PBEsol gives Sr₁₂Si₃GeO₄ (#6) (-1.5% uniaxial deformation along [001]) a ΔE vs. the undeformed cell of 1.442 meV/atom and a stress along the uniaxial loading direction (positive for tension) of -1.214 GPa.
MACE-MPA-0 (machine-learned potential) gives U₃RuRh₂Sn₃ (#174) ((0001) plane strained biaxially by +1.5%) a ΔE vs. the undeformed cell of 3.805 meV/atom and an average of the two in-plane principal stresses (tension taken as positive) of 1.851 GPa.
MEAM (force field) predicts that B19 TiPt (+3% uniaxial deformation along [010]) has a ΔE vs. the undeformed cell of 5.122 meV/atom and a stress along the uniaxial loading direction (positive for tension) of 3.168 GPa.
LDA gives L12 TiPd₃ (#221) ((111) plane strained biaxially by +1.2%) a ΔE vs. the undeformed cell of 5.491 meV/atom and an average of the two in-plane principal stresses (tension taken as positive) of 5.062 GPa.
MACE-MPA-0 (machine-learned potential) gives Co₃RuNi₄Si₄ (#2) ((100) plane strained biaxially by -2%) a ΔE vs. the undeformed cell of 8.756 meV/atom and an average of the two in-plane principal stresses (tension taken as positive) of -6.202 GPa.
SevenNet-l3i5 (machine-learned potential) gives Ca₂Nb₂SnGe (#63) (-0.5% uniaxial deformation along [010]) a ΔE vs. the undeformed cell of 0.135 meV/atom and a stress along the uniaxial loading direction (positive for tension) of -0.365 GPa.
r²SCAN predicts that CdHg3STe3 (Amm2) (+2% biaxial strain in the (001) plane, other dimensions held) has a ΔE vs. the undeformed cell of 6.864 meV/atom and an average of the two in-plane principal stresses (tension taken as positive) of 1.671 GPa.
PET-OMat-S (machine-learned potential) predicts that H₂V₂O₅ (#12) ((001) plane strained biaxially by -1.2%) has a ΔE vs. the undeformed cell of 2.553 meV/atom and an average of the two in-plane principal stresses (tension taken as positive) of -3.454 GPa.
PBEsol predicts that FeSeO (#14) ((100) plane strained biaxially by -2.4%) has a ΔE vs. the undeformed cell of 18.35 meV/atom and an average of the two in-plane principal stresses (tension taken as positive) of -10.86 GPa.
PET-OMAD-S (machine-learned potential) predicts that TiPt₃Al₅ (#44) (+2% uniaxial deformation along [100]) has a ΔE vs. the undeformed cell of 2.349 meV/atom and a stress along the uniaxial loading direction (positive for tension) of 2.300 GPa.
EAM (force field) gives ZrCuAl (Imma) (+3% uniaxial strain along [010], other dimensions held) a ΔE vs. the undeformed cell of 6.351 meV/atom and a stress along the uniaxial loading direction (positive for tension) of 4.007 GPa.
MACE-MPA-0 (machine-learned potential) predicts that Bi₂O₃ (bismuth(III) oxide) (#159) ((0001) plane strained biaxially by -2.4%) has a ΔE vs. the undeformed cell of 5.611 meV/atom and an average of the two in-plane principal stresses (tension taken as positive) of -2.364 GPa.
PBEsol gives Ga₃Al₂N₄Sb (#8) ((001) plane strained biaxially by +3%) (remark: doubtful) a ΔE vs. the undeformed cell of 13.20 meV/atom.
MACE-MPA-0 (machine-learned potential) gives Y₆PdIn₂ (#189) ([1-100], [11-20] shear strain component = +3.6%) a ΔE vs. the undeformed cell of 2.088 meV/atom and a τ of 0.644 GPa.
rev-vdW-DF2 predicts that ordered In₀.₇₅Ga₀.₂₅Se (#156) (-0.8% uniaxial deformation along [11-20]) has a ΔE vs. the undeformed cell of 0.356 meV/atom and a stress along the uniaxial loading direction (positive for tension) of -0.469 GPa.
r²SCAN predicts that La₅Y₃Sb₈ (#166) ((0001) plane strained biaxially by +2.25%) has a ΔE vs. the undeformed cell of 9.510 meV/atom and an average of the two in-plane principal stresses (tension taken as positive) of 2.020 GPa.